Computed values

VSn2 [P6_422, hexagonal], (0001) face, t_film = 4.9 Å by HSEsol → electronic DOS in a window of about ±0.2 eV centered on the Fermi energy 0.460 states/eV per atom, degree of spin polarisation around E_F -7.10 %, max. atomic spin moment m_s 3.026 Bohr magnetons
V3B2 [P4/mbm, tetragonal], (101) face, t_film = 5.3 Å by r²SCAN → electronic DOS in a window of about ±0.2 eV centered on the Fermi energy 0.651 states/eV per atom